{"compound": "Au substituting for Ti in amorphous Ru50Ti50", "system": "mean of the per-site values", "method": "r2SCAN", "remark": "this method missed its lab check; a learned potential made the glass; only 1 site gave a value; sites were chosen for an easy hop of the host's atom", "ΔEa vs Ti self-diffusion, vacancy hop (barrier difference − binding) [eV]": -0.31}